Simulation summary

- CH₃-functionalized a-SiO₂ with 4.1 Si-CH₃ sites per nm², C atom (in a molecule with no bond to the surface; bonded to 3 H and C; one of 4 alike) of intact adsorbed Si(OEt)4, 0.69 nm⁻² coverage: r2SCAN+rVV10 (remark: one small patch, and a learned potential made the glass) d_C-H 1.09 Å, C–C bond length 1.51 Å, height above the topmost non-hydrogen atom of the adsorbate-free surface -0.9 Å